With DFT-r2SCAN, we obtain for tetragonal Pb2ThO4 in I4/mmm a distance from the electrons' edge to the other spin's of 0.00 eV, an electrons' distance to the next band at their edge of 3.04 eV, a holes' least distance to the next band, among the states near their edge of 0.81 eV, a hole mass in the lightest direction of 0.66 mₑ, a hole mass in the heaviest direction of 1.57 mₑ and a distance from the holes' edge to the other spin's of 0.00 eV. Calculations on orthorhombic BaCaHfO4 in Cmcm with a calculation of effective masses (r2SCAN on HSE06's structure, without spin-orbit coupling) yield a distance from the electrons' edge to the other spin's of 0.00 eV, an electrons' distance to the next band at their edge of 0.14 eV, a holes' least distance to the next band, among the states near their edge of 0.00 eV, a hole mass in the lightest direction of 0.86 mₑ, a hole mass in the heaviest direction of 33.82 mₑ and a distance from the holes' edge to the other spin's of 0.00 eV. With a calculation of effective masses (r2SCAN on HSE06's structure, without spin-orbit coupling), we obtain for LiGaAl2O2N2 in P21 a distance from the electrons' edge to the other spin's of 0.00 eV, an electrons' distance to the next band at their edge of 2.06 eV, a holes' least distance to the next band, among the states near their edge of 0.04 eV, a hole mass in the lightest direction of 0.49 mₑ, a distance from the holes' edge to the other spin's of 0.00 eV and a holes' distance to the next band at their edge of 0.13 eV.